Relaxed structures from a DFT study of SiCl4 adsorbed on Si-terminated ZrSi2(021) (axes c < a < b)

They can include metastable forms and reference structures, such as a clean host or a free molecule. Learned potentials proposed many of the starting structures, and made any amorphous part.

A slab (Cl4Si37Zr18), relaxed in rev-vdW-DF2 with the first 30 atoms held:
59
Lattice="9.9472 0 0 -3.7619 9.2084 0 0 0 27.5" pbc="T T F"
Si 2.498 0.55 6
Si 4.559 3.619 6
Si 6.621 6.689 6
Si 7.399 1.712 6.352
Si -0.487 4.781 6.352
Si 1.575 7.851 6.352
Zr 9.669 0.187 7.045
Zr 1.783 3.256 7.045
Zr 3.845 6.326 7.045
Zr 4.782 1.242 7.301
Zr 6.844 4.311 7.301
Zr -1.041 7.381 7.301
Si -0.833 2.787 7.993
Si 1.229 5.856 7.993
Si 3.291 8.926 7.993
Si 2.007 0.879 8.345
Si 4.068 3.949 8.345
Si 6.13 7.018 8.345
Si 5.917 2.707 9.291
Si -1.969 5.777 9.291
Si 0.093 8.846 9.291
Si 8.756 0.8 9.642
Si 0.871 3.869 9.642
Si 2.932 6.939 9.642
Zr 3.141 2.345 10.335
Zr 5.202 5.414 10.335
Zr -2.683 8.484 10.335
Zr 6.14 0.33 10.591
Zr 8.202 3.4 10.591
Zr 0.316 6.469 10.591
Si 0.514 1.882 11.278
Si 2.576 4.951 11.278
Si 4.638 8.02 11.278
Si 5.393 3.06 11.667
Si -2.494 6.129 11.667
Si -0.431 9.198 11.666
Si 7.221 1.831 12.597
Si -0.664 4.901 12.594
Si 1.397 7.97 12.597
Si 2.258 2.937 12.998
Si 4.315 6.001 12.999
Si -3.562 9.082 12.998
Zr 4.558 1.393 13.646
Zr 6.622 4.462 13.648
Zr -1.265 7.53 13.643
Zr -0.394 2.493 13.871
Zr 1.667 5.561 13.87
Zr 3.731 8.629 13.867
Si 1.817 1.015 14.528
Si 3.868 4.071 14.528
Si 5.941 7.147 14.497
Si 7.027 1.958 14.937
Si -0.857 5.033 14.933
Si 1.203 8.101 14.937
Cl 6.243 4.798 17.73
Cl -2.178 7.758 17.867
Cl 4.45 7.574 18.173
Si 6.217 6.651 18.59
Cl 6.416 6.452 20.605

A slab (Cl4Si37Zr18), relaxed in rev-vdW-DF2 with the first 30 atoms held:
59
Lattice="9.9472 0 0 -3.7619 9.2084 0 0 0 27.5" pbc="T T F"
Si 2.498 0.55 6
Si 4.559 3.619 6
Si 6.621 6.689 6
Si 7.399 1.712 6.352
Si -0.487 4.781 6.352
Si 1.575 7.851 6.352
Zr 9.669 0.187 7.045
Zr 1.783 3.256 7.045
Zr 3.845 6.326 7.045
Zr 4.782 1.242 7.301
Zr 6.844 4.311 7.301
Zr -1.041 7.381 7.301
Si -0.833 2.787 7.993
Si 1.229 5.856 7.993
Si 3.291 8.926 7.993
Si 2.007 0.879 8.345
Si 4.068 3.949 8.345
Si 6.13 7.018 8.345
Si 5.917 2.707 9.291
Si -1.969 5.777 9.291
Si 0.093 8.846 9.291
Si 8.756 0.8 9.642
Si 0.871 3.869 9.642
Si 2.932 6.939 9.642
Zr 3.141 2.345 10.335
Zr 5.202 5.414 10.335
Zr -2.683 8.484 10.335
Zr 6.14 0.33 10.591
Zr 8.202 3.4 10.591
Zr 0.316 6.469 10.591
Si 0.514 1.882 11.278
Si 2.576 4.951 11.278
Si 4.637 8.021 11.278
Si 5.392 3.059 11.667
Si -2.493 6.129 11.666
Si -0.431 9.199 11.667
Si 7.221 1.831 12.597
Si -0.665 4.901 12.597
Si 1.397 7.97 12.595
Si 2.261 2.944 12.999
Si 4.32 6.008 12.998
Si -3.57 9.071 12.998
Zr 4.559 1.391 13.647
Zr 6.62 4.462 13.646
Zr -1.264 7.532 13.644
Zr -0.392 2.491 13.867
Zr 1.668 5.562 13.871
Zr 3.729 8.631 13.871
Si 1.816 1.007 14.496
Si 3.879 4.088 14.528
Si 5.932 7.142 14.528
Si 7.029 1.962 14.937
Si -0.858 5.03 14.937
Si 1.203 8.1 14.933
Cl 4.019 1.626 17.755
Cl -1.78 8.197 17.834
Cl 0.743 2.067 18.195
Si 2.326 0.851 18.593
Cl 2.583 0.715 20.607

A slab (Cl4Si37Zr18), relaxed in rev-vdW-DF2 with the first 30 atoms held:
59
Lattice="9.9472 0 0 -3.7619 9.2084 0 0 0 27.5" pbc="T T F"
Si 2.498 0.55 6
Si 4.559 3.619 6
Si 6.621 6.689 6
Si 7.399 1.712 6.352
Si -0.487 4.781 6.352
Si 1.575 7.851 6.352
Zr 9.669 0.187 7.045
Zr 1.783 3.256 7.045
Zr 3.845 6.326 7.045
Zr 4.782 1.242 7.301
Zr 6.844 4.311 7.301
Zr -1.041 7.381 7.301
Si -0.833 2.787 7.993
Si 1.229 5.856 7.993
Si 3.291 8.926 7.993
Si 2.007 0.879 8.345
Si 4.068 3.949 8.345
Si 6.13 7.018 8.345
Si 5.917 2.707 9.291
Si -1.969 5.777 9.291
Si 0.093 8.846 9.291
Si 8.756 0.8 9.642
Si 0.871 3.869 9.642
Si 2.932 6.939 9.642
Zr 3.141 2.345 10.335
Zr 5.202 5.414 10.335
Zr -2.683 8.484 10.335
Zr 6.14 0.33 10.591
Zr 8.202 3.4 10.591
Zr 0.316 6.469 10.591
Si 0.515 1.881 11.278
Si 2.576 4.952 11.278
Si 4.638 8.02 11.278
Si 5.393 3.06 11.665
Si -2.493 6.129 11.667
Si -0.432 9.197 11.667
Si 7.221 1.831 12.596
Si -0.664 4.9 12.597
Si 1.397 7.97 12.595
Si 2.261 2.944 12.997
Si 4.319 6.006 12.999
Si -3.571 9.07 13
Zr 4.559 1.392 13.641
Zr 6.62 4.462 13.645
Zr -1.265 7.532 13.649
Zr -0.392 2.49 13.867
Zr 1.667 5.562 13.872
Zr 3.729 8.63 13.87
Si 1.82 1.009 14.495
Si 3.878 4.082 14.529
Si 5.929 7.14 14.529
Si 7.025 1.962 14.935
Si -0.858 5.027 14.936
Si 1.204 8.104 14.934
Cl -1.636 7.784 17.727
Cl -0.041 1.09 18.025
Cl 3.24 1.705 17.98
Si 1.794 0.401 18.581
Cl 1.857 0.209 20.606

A slab (Cl4Si37Zr18), relaxed in rev-vdW-DF2 with the first 30 atoms held:
59
Lattice="9.9472 0 0 -3.7619 9.2084 0 0 0 27.5" pbc="T T F"
Si 2.498 0.55 6
Si 4.559 3.619 6
Si 6.621 6.689 6
Si 7.399 1.712 6.352
Si -0.487 4.781 6.352
Si 1.575 7.851 6.352
Zr 9.669 0.187 7.045
Zr 1.783 3.256 7.045
Zr 3.845 6.326 7.045
Zr 4.782 1.242 7.301
Zr 6.844 4.311 7.301
Zr -1.041 7.381 7.301
Si -0.833 2.787 7.993
Si 1.229 5.856 7.993
Si 3.291 8.926 7.993
Si 2.007 0.879 8.345
Si 4.068 3.949 8.345
Si 6.13 7.018 8.345
Si 5.917 2.707 9.291
Si -1.969 5.777 9.291
Si 0.093 8.846 9.291
Si 8.756 0.8 9.642
Si 0.871 3.869 9.642
Si 2.932 6.939 9.642
Zr 3.141 2.345 10.335
Zr 5.202 5.414 10.335
Zr -2.683 8.484 10.335
Zr 6.14 0.33 10.591
Zr 8.202 3.4 10.591
Zr 0.316 6.469 10.591
Si 0.514 1.881 11.278
Si 2.576 4.951 11.278
Si 4.638 8.022 11.278
Si 5.391 3.058 11.667
Si -2.492 6.129 11.665
Si -0.431 9.199 11.668
Si 7.221 1.831 12.595
Si -0.664 4.901 12.596
Si 1.397 7.97 12.597
Si 2.253 2.932 13
Si 4.323 6.013 12.997
Si -3.566 9.075 13
Zr 6.621 4.461 13.64
Zr -1.265 7.532 13.645
Zr 4.559 1.393 13.65
Zr -0.395 2.491 13.87
Zr 1.67 5.559 13.868
Zr 3.729 8.632 13.872
Si 1.806 1.001 14.53
Si 3.882 4.079 14.496
Si 5.939 7.151 14.529
Si 7.028 1.965 14.934
Si -0.861 5.031 14.935
Si 1.203 8.095 14.936
Cl 4.228 1.63 17.716
Cl 1.926 4.023 17.984
Cl 5.17 4.811 18.015
Si 3.782 3.428 18.576
Cl 3.814 3.221 20.6

A slab (Cl4Si37Zr18), relaxed in rev-vdW-DF2 with the first 30 atoms held:
59
Lattice="9.9472 0 0 -3.7619 9.2084 0 0 0 27.5" pbc="T T F"
Si 2.498 0.55 6
Si 4.559 3.619 6
Si 6.621 6.689 6
Si 7.399 1.712 6.352
Si -0.487 4.781 6.352
Si 1.575 7.851 6.352
Zr 9.669 0.187 7.045
Zr 1.783 3.256 7.045
Zr 3.845 6.326 7.045
Zr 4.782 1.242 7.301
Zr 6.844 4.311 7.301
Zr -1.041 7.381 7.301
Si -0.833 2.787 7.993
Si 1.229 5.856 7.993
Si 3.291 8.926 7.993
Si 2.007 0.879 8.345
Si 4.068 3.949 8.345
Si 6.13 7.018 8.345
Si 5.917 2.707 9.291
Si -1.969 5.777 9.291
Si 0.093 8.846 9.291
Si 8.756 0.8 9.642
Si 0.871 3.869 9.642
Si 2.932 6.939 9.642
Zr 3.141 2.345 10.335
Zr 5.202 5.414 10.335
Zr -2.683 8.484 10.335
Zr 6.14 0.33 10.591
Zr 8.202 3.4 10.591
Zr 0.316 6.469 10.591
Si 0.514 1.881 11.278
Si 2.576 4.951 11.278
Si 4.638 8.021 11.278
Si 5.391 3.059 11.667
Si -2.492 6.129 11.665
Si -0.431 9.199 11.667
Si 7.221 1.831 12.595
Si -0.664 4.901 12.597
Si 1.397 7.97 12.597
Si 2.253 2.932 13
Si 4.323 6.014 12.997
Si -3.566 9.075 12.999
Zr 4.559 1.393 13.649
Zr 6.621 4.461 13.641
Zr -1.265 7.532 13.645
Zr -0.395 2.491 13.87
Zr 1.67 5.56 13.868
Zr 3.729 8.632 13.872
Si 1.806 1.002 14.529
Si 3.881 4.078 14.494
Si 5.94 7.152 14.529
Si 7.028 1.965 14.934
Si -0.86 5.031 14.936
Si 1.204 8.096 14.936
Cl 4.204 1.675 17.728
Cl 2.045 4.196 18.035
Cl 5.327 4.803 17.959
Si 3.883 3.505 18.577
Cl 3.965 3.322 20.602
